First-principles data

We ran PBE+D3(BJ) on a 2D sheet of TiTe₂ (parallel-stacked bilayer, Te on top of Ti) and found that its WF is 4.79 eV.